First-principles data

Within r2SCAN+rVV10, C₁₄H₁₈Cl₂N₂O₂Pd (P2₁/c) is found to have an E_form of -0.23 eV/atom.
Within HSE06, CaAgF3 (Cmmm) is found to have a calculated lowest direct bandgap of 3.79 eV and a calculated band gap including spin-orbit coupling of 3.56 eV.
Within r2SCAN+rVV10, BaZrAs (P4/nmm) is found to have a Fermi-level density of states of 0.42 per eV per atom.
La3RhPt2Sn3 (P-62m) was studied in r2SCAN, where its E_form equals -1.13 eV/atom.
strontium phosphinate (C2/c) was studied in r2SCAN+rVV10, where its electron effective mass in a direction tilted 4 degrees from the c axis equals 1.3 mₑ, its electron effective mass me* along the b direction equals 2.1 mₑ and its electron mass in a direction 4° away from the perpendicular to the b–c plane equals 3.4 mₑ.
La2PtSi3 (Fmmm) was studied in r2SCAN, where its occupation n_5d per La atom equals 2.1, its centroid of the occupied La 5d PDOS (EF = 0) equals -2.47 eV, its occupation n_4f per La atom equals 0.2, its centroid of the occupied La 4f PDOS (EF = 0) equals -2.07 eV, its occupation n_5d per Pt atom equals 8.9 and its centroid of the occupied Pt 5d PDOS (EF = 0) equals -3.89 eV.
Au2SbF8 (C2/m) was studied in r2SCAN+rVV10, where its lightness (L*) equals 38, its colour parameter a* equals 34, its CIELAB yellow-blue coordinate b* equals -26 and its metric chroma C*ab equals 43.
Within r2SCAN+U+rVV10, CaMn(HAsO₄)₂·2H₂O (P1̄) is found to have a stiffness coefficient c44 of 21.7 GPa, a stiffness coefficient c55 of 22.4 GPa, a stiffness coefficient c66 of 12.2 GPa, a stiffness coefficient c14 of 2.5 GPa, a stiffness coefficient c15 of 0.4 GPa and a stiffness coefficient c16 of -5.4 GPa.
Within r2SCAN, LiCrUSe₄ (Imma) is found to have an E_form of -1.28 eV/atom.
HfGa7 (Fm-3m) was studied in r2SCAN, where its E_form equals -0.07 eV/atom.
Tl₂PbNiO₆ (C2) was studied in r2SCAN+U, where its Ni-projected spin moment magnitude from a calculation with spin-orbit coupling equals 1.66 μ_B.
Rb₃Na(CO₃)₂ (P3̄m1) was studied in r2SCAN shifted to the HSE06 gap, where its photon energy at which the direct absorption coefficient reaches 1 μm⁻¹ equals 6.61 eV, its calculated onset–gap separation (E_onset − E_gap) equals 1.49 eV, its photon energy at which the direct absorption coefficient reaches 10 μm⁻¹ equals 8.09 eV, its optical absorption coefficient for vertical transitions at a wavelength of 589 nm equals 0.00 per μm and its ideal solar cell efficiency for a 0.5 μm thick absorber with direct absorption only equals 0.0 %.
Within r2SCAN+U, Cs2NpV3F12 (C2/m) is found to have an average Bader charge of Cs of 0.94 e, an average Bader charge of Np of 2.37 e, an average Bader charge of V of 1.80 e and an average Bader charge of F of -0.80 e.
Within r2SCAN, Rb₃Na₂ScF₉ (P3̄m1) is found to have a saturation magnetization of 0.048 T and a degree of spin polarisation at the Fermi energy of -100 %.
Within r2SCAN, Sc3Ru4Sn (R-3m) is found to have a stiffness coefficient c11 of 258 GPa, a stiffness coefficient c12 of 121 GPa, a stiffness coefficient c13 of 119 GPa, a stiffness coefficient c33 of 259 GPa, a stiffness coefficient c44 of 79.6 GPa and a stiffness coefficient c14 of 8.0 GPa.
Ag₆(BO₄)(SO₄) (I4₁/amd) was studied in r2SCAN, where its principal component of the electric field gradient at the boron site equals 0.04 ×10²¹ V/m², its asymmetry parameter of the electric field gradient at B equals 0.00, its magnitude of the B quadrupole coupling constant equals 0.040 MHz, its highest B NQR frequency equals 0.020 MHz, its principal component of the electric field gradient at the sulfur site equals 0.20 ×10²¹ V/m² and its asymmetry parameter of the electric field gradient at S equals 0.00.
Within r2SCAN+rVV10, LiTl3Te2 (Ibam) is found to have an energy above the convex hull of 68 meV atom⁻¹, a cohesive energy Ec of 2.76 eV/atom, a crystallographic density Dx of 7.64 g/cm³ and a DFT+SOC formation energy of -0.434 eV/atom.
Within r2SCAN, K₂AgSnF₈ (P1̄) is found to have an electron effective mass in a direction tilted 7 degrees from the c axis of 44 mₑ.
Within r2SCAN, ScCuBeP₂ (P3m1) is found to have a principal component of the electric field gradient at the scandium site of 0.08 ×10²¹ V/m², an asymmetry parameter of the electric field gradient at Sc of 0.00, a magnitude of the Sc quadrupole coupling constant of 0.428 MHz, a highest Sc NQR frequency of 0.092 MHz, a principal component of the electric field gradient at the copper site of 1.30 ×10²¹ V/m² and an asymmetry parameter of the electric field gradient at Cu of 0.00.
ScAg₂Ga₂ (R3̄m) was studied in r2SCAN, where its ρλ along the worst axis equals 21.5 ×10⁻¹⁶ Ω m².
Within r2SCAN+U, CaBi₂NiO₆ (P2₁/c) is found to have an E_form of -1.56 eV/atom.
Within r2SCAN, Cu₂SiSe₃ (Cmc2₁) is found to have an electron effective mass along c of 0.11 mₑ, a conduction-band effective mass along a of 0.20 mₑ and an electron effective mass me* along the b direction of 0.23 mₑ.
WAlGe (Fdd2) was studied in r2SCAN, where its W 5d partial density of states at the Fermi level per eV per W atom equals 1.09, its Al 3p partial density of states at the Fermi level per eV per Al atom equals 0.10, its Ge 4s partial density of states at the Fermi level per eV per Ge atom equals 0.015 and its Ge 4p partial density of states at the Fermi level per eV per Ge atom equals 0.088.
Ni₅CuGe₂ (Pbam) was studied in r2SCAN, where its E_form equals -0.20 eV/atom.
Within r2SCAN, CaPtAl₄Ge₂ (R3̄m) is found to have an average volume of calcium atoms by Bader partitioning of 14.4 Å^3, an average volume of platinum atoms by Bader partitioning of 38.6 Å^3, an average volume of aluminum atoms by Bader partitioning of 7.9 Å^3 and an average volume of germanium atoms by Bader partitioning of 37.1 Å^3.
Within r2SCAN+U, Li₄Fe₃Nb₂V₃O₁₆ (P1) is found to have an E_form of -2.40 eV/atom.
Within r2SCAN, KGaP₂S₇ (C2) is found to have an energy above the convex hull of 28 meV atom⁻¹, a cohesive energy Ec of 3.45 eV/atom and a crystallographic density Dx of 2.46 g/cm³.
NaBiW2O8 (I-4) was studied in r2SCAN, where its mn* parallel to the (001) plane equals 0.83 mₑ and its electron effective mass along c equals 23 mₑ.
Sc₂AgGa₉ (P4/mmm) was studied in r2SCAN, where its nearest-neighbour Ga–Ga distance equals 2.83 Å, its NN Ag–Ga separation equals 2.86 Å and its NN Sc–Ga separation equals 2.89 Å.
Within r2SCAN, MnSn₃S₆ (P2₁/m) is found to have an occupation n_3d per Mn atom of 5.3, a centre of gravity of the occupied Mn 3d states with respect to the top of the valence band of -2.76 eV, an occupation n_5s per Sn atom of 1.4, a centre of gravity of the occupied Sn 5s states with respect to the top of the valence band of -7.20 eV, an occupation n_5p per Sn atom of 1.8 and an occupation n_3p per S atom of 4.7.
Ba₃CuPtO₆ (C2/c) was studied in r2SCAN, where its Cu-projected spin moment magnitude from a calculation with spin-orbit coupling equals 0.62 μ_B.
Within r2SCAN, Sr₂Ni₅Zn₅ (Pmmm) is found to have a stiffness coefficient c11 of 192 GPa, a stiffness coefficient c12 of 78.3 GPa, a stiffness coefficient c13 of 62.4 GPa, a stiffness coefficient c22 of 156 GPa, a stiffness coefficient c23 of 52.5 GPa and a stiffness coefficient c33 of 152 GPa.